Computed values

formula  space group  case  theory  remark  surface formation energy [J/m2]  experiment
(11-20)-oriented Al2GaSb3 surface  #156  slab thickness = 4.4 Å  PBE+D3  doubtful: it includes the strain energy of another functional's geometry  0.56  -
(1 0 0)-oriented Al3P2As surface  #31  slab thickness = 5.9 Å  RPBE  doubtful: it includes the strain energy of another functional's geometry  0.77  -
(11-20)-oriented ZnCdSe2 surface  #160  slab thickness = 10.3 Å  PET-OMAD-S (machine-learned potential)  -  0.32  -
In2Ga3P5  Cm  (010) surface, 6.0 Å film  r2SCAN meta-GGA  doubtful: it includes the strain energy of another functional's geometry  0.85  -
(1 1 0)-oriented GaB2As3 surface  #36  slab thickness = 10.7 Å  PBE+D4  doubtful: it includes the strain energy of another functional's geometry  1.13  -
(0 0 1)-oriented Ru2GeSi surface  #4  slab thickness = 4.8 Å  DFT (PBE)  -  1.97  -
(1 0 0)-oriented MgSr2B2O6 surface  #12  slab thickness = 3.9 Å  DFT (PBEsol)  -  1.08  -
chalcopyrite CuInSe2  I-42d  (110) surface, 8.2 Å film  PBE+D3(BJ)  doubtful: it includes the strain energy of another functional's geometry  0.56  -
Ir (iridium)  -  (1 1 1) surface, slab thickness = 6.7 Å  BLYP  doubtful: it includes the strain energy of another functional's geometry  1.57  -
(1 0 0)-oriented Ga2InB2P5 surface  #119  slab thickness = 3.6 Å  DFT (PBEsol)  -  0.66  -
(1 0 0)-oriented TiSi2-type titanium digermanide surface  -  slab thickness = 3.7 Å  MACE-MPA-0 (machine-learned potential)  -  1.36  -
(1 1 0)-oriented TiTaC2 surface  #123  slab thickness = 8.8 Å  PET-MAD-S 1.6 (machine-learned potential)  -  1.78  -
quartz (silicon dioxide)  #152  (0001) surface, slab thickness = 5.5 Å  MACE-MPA-0 (machine-learned potential)  -  2.20  SiO2 (quartz, P3121): mean surface energy 0.78 J/m² (powder)
PtAg  P-6m2  (11-20) surface, 4.2 Å film  EAM (force field)  -  1.98  -
(1 0 0)-oriented In2NAs surface  #31  slab thickness = 7.8 Å  DFT (PBE)  -  0.30  -
(11-20)-oriented AuTlP2 surface  #160  slab thickness = 4.0 Å  DFT (PBEsol)  -  0.42  -